{"formula": "Ta5P4", "sg": "I4/m", "xc": "DFT (r2SCAN)", "resistivity–mean free path product along the worst axis [×10⁻¹⁶ Ω m²]": 44.8}
{"formula": "TaCe2S6", "sg": "#14", "xc": "DFT (r2SCAN)", "resistivity–mean free path product along the worst axis [×10⁻¹⁶ Ω m²]": 230, "degree of spin polarization of the current [%]": 99}
{"formula": "Ir2TaCa", "sg": "#123", "xc": "DFT (r2SCAN)", "resistivity–mean free path product along the worst axis [×10⁻¹⁶ Ω m²]": 20.8}
{"formula": "ordered BaAg2Sb1.5As0.5", "sg": "#115", "xc": "r2SCAN+rVV10", "resistivity–mean free path product along the worst axis [×10⁻¹⁶ Ω m²]": 78.2}
{"formula": "AuAg2Cu", "sg": "#139", "xc": "DFT (r2SCAN)", "resistivity–mean free path product along the worst axis [×10⁻¹⁶ Ω m²]": 10.1}
{"formula": "InSn", "sg": "Cmmm", "xc": "DFT (r2SCAN)", "resistivity–mean free path product along the worst axis [×10⁻¹⁶ Ω m²]": 8.10}
{"formula": "AuPt12Sb3", "sg": "#123", "xc": "DFT (r2SCAN)", "resistivity–mean free path product along the worst axis [×10⁻¹⁶ Ω m²]": 34.3}
{"formula": "ScY", "sg": "#62", "xc": "DFT (r2SCAN)", "resistivity–mean free path product along the worst axis [×10⁻¹⁶ Ω m²]": 29.2, "degree of spin polarization of the current [%]": 0.0}